## Sr6PtBi2 (P-62m)
r2SCAN results
electronic DOS in a window of about ±0.2 eV centered on the Fermi energy: 0.655 states/eV per atom